Computed values

Within HSE06, the (100) face of NbCoGe2 (P4/nmm, tetragonal) (5.5 Å thin film) is found to have a near-Fermi-level density of states (DOS, window half-width ≈ 0.2 eV) of 0.390 states/eV per atom.

Within PBEsol, the (10-10) surface of Ti6ZnAs2 (P-62m) (11.9 Å film) is found to have a near-Fermi-level density of states (DOS, window half-width ≈ 0.2 eV) of 1.163 states/eV per atom.

Within PBEsol, the (010) face of Y6As5Bi (C2/m, monoclinic) (12.4 Å thin film) is found to have a near-Fermi-level density of states (DOS, window half-width ≈ 0.2 eV) of 0.194 states/eV per atom.

The (110) surface of Au2AgZn (P4/mmm) (6.3 Å film) was studied in BEEF-vdW (remark: doubtful), where its near-Fermi-level density of states (DOS, window half-width ≈ 0.2 eV) equals 0.282 states/eV per atom.

Within HSE06, the (11-20) face of RhTi2N (R-3m, rhombohedral) (8.7 Å thin film) is found to have a near-Fermi-level density of states (DOS, window half-width ≈ 0.2 eV) of 0.613 states/eV per atom.

Within r²SCAN+SOC, the (001) face of PtZrSi2 (Cmcm, orthorhombic) (3.9 Å thin film) is found to have a near-Fermi-level density of states (DOS, window half-width ≈ 0.2 eV) of 0.487 states/eV per atom.

A (101) slab of Mn2WTa3 (≈12-Å-thick layer, film plane {310} in the underlying cubic frame, outermost Mn exchanged for Co) was studied in HISS (remark: doubtful: a missing or small moment may come from starting with too little spin, or none), where its near-Fermi-level density of states (DOS, window half-width ≈ 0.2 eV) equals 0.512 states/eV per atom.

Within PBEsol, TaNb2Ge6 (C222) is found to have a near-Fermi-level density of states (DOS, window half-width ≈ 0.2 eV) of 0.417 states/eV per atom, a Hill-averaged shear modulus GH of 118.3 GPa, a Young's modulus E in the Hill approximation of 285.1 GPa, a VRH Poisson's ratio of 0.205, a polycrystalline longitudinal elastic wave velocity vl of 5.843 km s⁻¹ and a vt (polycrystal) of 3.558 km s⁻¹.

Ti3W4 (Fmm2) was studied in PBEsol, where its near-Fermi-level density of states (DOS, window half-width ≈ 0.2 eV) equals 1.189 states/eV per atom.

Within LDA, the (10-11) face of D019 Ir3W (9.7 Å thin film) (remark: doubtful) is found to have a near-Fermi-level density of states (DOS, window half-width ≈ 0.2 eV) of 0.829 states/eV per atom.

Within r²SCAN+SOC, the (110) face of TaHfC2 (P4/nmm, tetragonal) (11.3 Å thin film) (remark: doubtful) is found to have a near-Fermi-level density of states (DOS, window half-width ≈ 0.2 eV) of 0.254 states/eV per atom.

Within r²SCAN+SOC, the (0001) surface of PtAg (P-3m1) (9.5 Å film) is found to have a near-Fermi-level density of states (DOS, window half-width ≈ 0.2 eV) of 0.665 states/eV per atom.

Within PBEsol, the (100) surface of Ti6CN3 (P21/m) (8.0 Å film) is found to have a near-Fermi-level density of states (DOS, window half-width ≈ 0.2 eV) of 0.518 states/eV per atom.

Within vdW-DF3-opt1, the (100) face of Zn5PtLa6 (Cmmm, orthorhombic) (7.8 Å thin film) is found to have a near-Fermi-level density of states (DOS, window half-width ≈ 0.2 eV) of 0.951 states/eV per atom.

Within PBEsol, the (101) face of PtRu4Sc5 (P4/mmm, tetragonal) (9.4 Å thin film) is found to have a near-Fermi-level density of states (DOS, window half-width ≈ 0.2 eV) of 0.844 states/eV per atom.

Within HSE06, Ga3PdCa3Ge2 (P-62m, hexagonal) is found to have a near-Fermi-level density of states (DOS, window half-width ≈ 0.2 eV) of 0.256 states/eV per atom.

Within PBEsol, NiCo3 (P6_3/mmc, hexagonal) is found to have a near-Fermi-level density of states (DOS, window half-width ≈ 0.2 eV) of 0.665 states/eV per atom, a spin polarization near the Fermi level of -51.50 % and a maximum site-projected spin moment of 1.668 μ_B.

Within BEEF-vdW, the (11-20) face of In3Au4Sb3 (P3m1, trigonal) (4.6 Å thin film) is found to have a near-Fermi-level density of states (DOS, window half-width ≈ 0.2 eV) of 0.487 states/eV per atom.

The (100) face of Hf3CSb (Cmcm, orthorhombic) (5.2 Å thin film) was studied in rev-vdW-DF2, where its near-Fermi-level density of states (DOS, window half-width ≈ 0.2 eV) equals 0.938 states/eV per atom.

Ni2NbSi2 (I4/mmm, tetragonal) was studied in rMS-RPBEl, where its near-Fermi-level density of states (DOS, window half-width ≈ 0.2 eV) equals 0.554 states/eV per atom.

Within r²SCAN+D4+SOC, the (001) surface of Sb5Se8 (F-43m) (17.5 Å film) (remark: doubtful: the cells may differ in a second way, such as a distortion that only some of them made, so their differences needn't come from the stated change) is found to have a near-Fermi-level density of states (DOS, window half-width ≈ 0.2 eV) of 0.216 states/eV per atom.

Within LDA, the (110) surface of TaTcIrAl (F-43m) (8.7 Å film) is found to have a near-Fermi-level density of states (DOS, window half-width ≈ 0.2 eV) of 0.588 states/eV per atom.

CuRh5Fe4 (P4/mmm, tetragonal) was studied in PBEsol, where its near-Fermi-level density of states (DOS, window half-width ≈ 0.2 eV) equals 0.823 states/eV per atom, its spin polarization near the Fermi level equals -19.87 %, its Hill-averaged shear modulus GH equals 87.55 GPa, its Young's modulus E in the Hill approximation equals 231.6 GPa, its C11 equals 282.2 GPa and its C12 equals 192.4 GPa.

Within rev-vdW-DF2, SnGaZnSb3 (Imm2, orthorhombic) is found to have a near-Fermi-level density of states (DOS, window half-width ≈ 0.2 eV) of 0.054 states/eV per atom.